Task: estimate the r2SCAN with semicore states result for a Zn atom (bonded to 4 O at 1.99 to 2.03 Å) in amorphous InGaZnO4 of low density (5.24 g/cm³) (defect-free, quenched sample 7) (remark: such values missed their lab check; a learned potential made the glass).
Answer: ⁶⁷Zn C_Q -20.0 MHz